First-principles data

BaAu2F12 (space group P-43m) by r2SCAN => number of electrons in occupied 5p states per Ba atom 6.0, barycentre of the filled part of the Ba 5p band referenced to the valence band edge E_v -10.23 eV, number of electrons in occupied 5d states per Au atom 7.9, barycentre of the filled part of the Au 5d band referenced to the valence band edge E_v -5.28 eV, number of electrons in occupied 2p states per F atom 5.5, barycentre of the filled part of the F 2p band referenced to the valence band edge E_v -2.40 eV
Zr4CoGa3 (space group Pmm2) by r2SCAN => stiffness coefficient c11 153 GPa, stiffness coefficient c12 123 GPa, stiffness coefficient c13 73.3 GPa, stiffness coefficient c22 178 GPa, stiffness coefficient c23 64.5 GPa, stiffness coefficient c33 245 GPa
ordered Ta0.75Nb0.25 (space group P4/mmm) by r2SCAN => mean Bader basin volume V_Bader of Ta 18.4 Å³, mean Bader basin volume V_Bader of Nb 16.9 Å³
CrPd3Pt4 (space group I4/mmm) by r2SCAN => bulk elastic modulus 220 GPa